Computed values

* orthorhombic CaH2, Ca-site Ag, under the most favorable growth conditions for the defect: r2SCAN with HSE06 band edges (remark: further charges may be stable) E_f(q = +3, E_F = E_VBM) -0.61 eV, E_f(q = +2, E_F = E_VBM) 1.26 eV, E_f(q = +1, E_F = E_VBM) 2.09 eV, E_f(q = 0, E_F = E_VBM) 3.86 eV, E_f(q = -1, E_F = E_VBM) 5.41 eV, E_f(q = -2, E_F = E_VBM) 9.73 eV
* La2Cu2O2TeS (P4mm), N on S's site, in the growth that favours it most: r2SCAN with HSE06 band edges (remark: further charges may be stable) E_f(q = 0, E_F = E_VBM) 3.81 eV, E_f(q = -1, E_F = E_VBM) 4.23 eV